{"compound": "CuInS2 (copper indium sulfide)", "space_group": "P3m1, no. 156", "system": "(11-20) slab, 7.9 Å thick film", "measured": "CuInS2 (I-42d): ionisation energy 5.05 eV", "method": "GGA-PBE", "ionization energy [eV]": 4.9}
{"compound": "AlP (aluminum phosphide)", "system": "(110) slab, approximately 8 Å thick", "method": "r²SCAN+D4", "ionization energy [eV]": 6.1}
{"compound": "Ti2HfCN2(110)", "space_group": "I4/mmm, no. 139", "system": "4.4 Å thick film", "method": "r²SCAN", "WF [eV]": 2.6}
{"compound": "MgTe", "space_group": "P63mc", "system": "(10-10) surface, 3.9 Å film", "method": "PBE+D3", "conduction band minimum below the vacuum level [eV]": 2.9}
{"compound": "HfSnS4", "space_group": "C2/m, no. 12", "method": "DFT-LDA", "DOS near EF (about ±0.2 eV) [states/eV per atom]": 0.105}
{"compound": "ordered In0.5Ga0.5N", "space_group": "Cm, no. 8", "method": "GGA-PBEsol", "volume per atom [Å³/atom]": 13}
{"compound": "Nb3CN2(001)", "space_group": "Immm, no. 71", "system": "18.8 Å thick film", "method": "GGA-PBEsol", "surface energy [J/m2]": 2.1}
{"compound": "RuNiAl2", "space_group": "Fm-3m", "system": "Au substituting for Ni, 1 in 8", "method": "SevenNet-0 (machine-learned potential)", "energy of substitution [eV]": 0.8}
{"compound": "NbSiC2(11-20)", "space_group": "R3m, no. 160", "system": "8.0 Å thick film", "method": "GGA-PBE", "DOS near EF (about ±0.2 eV) [states/eV per atom]": 0.295}
{"compound": "TiSiC2", "space_group": "R3m, no. 160", "system": "Hf on the Ti site (HfTi), -1% biaxial strain in the (0001) plane (indexed on the ordered cell), 1 in 16", "method": "GGA-PBE", "remark": "doubtful: it includes the strain energy of another functional's geometry", "energy of substitution [eV]": 0.3}
{"compound": "GaN", "space_group": "Cmc21", "system": "under -1.2% of biaxial strain in the (11-20) plane", "method": "GGA-PBEsol", "lattice parameter a [Å]": 3.208, "lattice parameter b [Å]": 5.444, "lattice parameter c [Å]": 5.121}
{"compound": "BAl3Sb2As2", "space_group": "Amm2, no. 38", "method": "PET-OMAD-S (machine-learned potential)", "E_f [eV per atom]": 0.0}